Simulation summary

At the PBEsol level, SnCe3La3Mg [P-4m2, tetragonal] (+1% equibiaxial strain in (110)) shows a net spin moment of 0.3 μB per atom.
At the MACE-MPA-0 (machine-learned potential) level, Cd2SnPb3Te6 [P-3m1, trigonal] (P-3m1 ordering, 0% unlike pairs) shows a cell volume per atom of 33 Å3/atom.